Computed values

compound & symmetry & system & theory & result \\
\hline
trigonal ZrP$_{2}$O$_{6}$F$_{2}$ & P$\bar{3}$m1 & sheet, 1L & vdW-DF2 & formation energy per atom -2.66 eV atom⁻¹ \\
hexagonal Ti$_{3}$Co$_{2}$Al$_{3}$ & P$\bar{6}$2m & - & GGA-PBEsol & elastic stiffness constant C$_{33}$ 219.7 GPa; elastic stiffness constant C$_{44}$ 85.18 GPa; Poisson's ratio (Voigt–Reuss–Hill average) 0.271; polycrystalline longitudinal sound velocity 7.142 km s⁻¹; S-wave velocity of the polycrystalline material 4.002 km s⁻¹; Debye temperature (elastic) 546.5 K \\
cubic ordered Ta$_{1.75}$Nb$_{1.25}$Cr & P$\bar{4}$3m & - & GGA-PBEsol & cell volume per atom 15.9 Å³/atom \\
rhombohedral Mg$_{8}$N$_{4}$H$_{3}$F & R$\bar{3}$m & - & HSE06 & mass density 2.559 g/cm³; average nearest-neighbor distance 2.162 angstrom; length of lattice vector a 6.299 angstrom; c-axis length 15.43 angstrom; average bond length from F to its 6 closest atoms 2.382 angstrom; average bond length from H to its 6 closest atoms 2.386 angstrom \\
orthorhombic ZrTi$_{2}$Pd$_{5}$ & Imm2 & - & r²SCAN & cell volume per atom 16.1 Å³/atom \\
orthorhombic V$_{5}$Co & Cmmm & (010)-oriented surface, 12.2 Å thin film & MEAM (force field) & E$_{surf}$ 2.59 J/m2 \\
Hf4Cu4Sn2Si2AsP3 & Fmm2 & - & GGA-PBEsol & formation energy referenced to the P$\bar{4}$m2 phases of Hf$_{2}$Cu$_{2}$SnSiAs$_{2}$ and Hf$_{2}$Cu$_{2}$SnSiP$_{2}$ 3.067 meV/atom \\
orthorhombic Mg$_{3}$MnO$_{4}$ & Pmmm & - & r²SCAN & highest spin moment of any atom 4.452 μ_B \\